Simulation summary

## Y6MgIn5 in Cmmm, (010)-oriented surface, Y2In termination above In
r²SCAN results
mean tensile surface stress (τ11 + τ22)/2: 1.2 N/m

## RuB2-type OsB2, (110)-oriented surface, B termination above Os
r²SCAN results
work function: 5.54 eV

## high-temperature clinoenstatite (MgSiO3) in C2/c, O_i
HSE results
transition level ε(+/0) measured from the VBM: 1.07 eV
donor ionization energy (+/0): 5.52 eV
acceptor ionization energy (0/-): 2.94 eV
transition level ε(0/-) measured down from the CBM: 3.65 eV
transition level ε(-/2-) measured from the VBM: 2.99 eV
transition level ε(-/2-) measured down from the CBM: 3.59 eV

## ScPtGa2 in Cmcm, (021)-oriented surface, Sc termination above 2 Ga
r²SCAN results
γ_surf: 1.52 J/m2

## BaRh2Si9 in C2/c, (021)-oriented surface, Ba (out of BaRh) termination above Si, Rh (out of BaRh) and Si, from the bulk band edges
r²SCAN results
E_vac − E_CBM: 2.89 eV

## YGe0.5Si0.5 in Cmcm, statistically disordered mixed crystal
r²SCAN results
E_f: -0.93 eV per atom

## ZnInGaO4 in Cmcm, Mn_Zn
r²SCAN with HSE06 band edges results
no. of unpaired electrons for defect charge +3: 2
no. of unpaired electrons for defect charge +2: 3
no. of unpaired electrons for defect charge +1: 4
no. of unpaired electrons for defect charge 0: 5

## NbP in I41md, dilute Cu solute
r²SCAN results
remark: it replaces Nb
ΔH_sol at saturation: 2.19 eV
relaxation volume ΔV_rel: -0.6 Å³ per solute atom

## InP, (Cd_In–Cd_In) defect complex
HSE results
Eb (positive if bound) for Fermi energy at mid-gap: -0.30 eV
Eb (positive if bound) for Fermi energy at the conduction band edge: -0.30 eV

## CsNiBr3 in P6_3/mmc, (11-20)-oriented surface, a half layer of CsNiBr termination above Br, from the bulk band edges
HSE results
E_vac − E_CBM: 2.61 eV

## 2H-CuScO2 in P63/mmc, Cu on Sc's site, in the growth that favours it most
r²SCAN with HSE06 band edges results
remark: further charges may be stable
formation energy for EF in the middle of the band gap: 0.05 eV

## beta-GeSe2 in P21/c, Ge vacancy, site 4e at 0.17 0.15 0.28
r²SCAN+rVV10 with HSE06 band edges results
remark: further charges may be stable
ZPL energy for hole capture by the -2 charge state: 1.71 eV
E_rel (h⁺ capture at q = -2): 0.53 eV
average phonon energy ⟨ħω⟩ for hole trapping at a defect of charge -2: 10 meV
lower bound to the Huang-Rhys S factor for hole capture at a centre in charge state -2: 53.6
ΔEb (classical, nonradiative hole capture, q = -2): 0.67 eV
Eem (radiative h⁺ capture, initial charge -2): 1.18 eV

## Ca3Al2As4 in C2/c, Ca on Al's site, in the growth that favours it most
r²SCAN with HSE06 band edges results
formation energy for EF in the middle of the band gap: 0.93 eV

## GaN, N_Ga
HSE results
ZPL energy for hole capture by the 0 charge state: 2.03 eV
E_rel (h⁺ capture at q = 0): 0.73 eV
average phonon energy ⟨ħω⟩ for hole trapping at a defect of charge 0: 56 meV
lower bound to the Huang-Rhys S factor for hole capture at a centre in charge state 0: 13.0
ΔEb (classical, nonradiative hole capture, q = 0): 0.59 eV
Eem (radiative h⁺ capture, initial charge 0): 1.30 eV

## Tb2BiO2 in I4/mmm, (101) surface, ending in half a plane of Bi over O
r²SCAN results
work function: 3.95 eV

## t-Fe3B in I-4, (100)-oriented surface, Fe termination above B
r²SCAN results
surface relaxation Δz of the outer Fe atoms (relative to the slab center, outward positive): -0.24 Å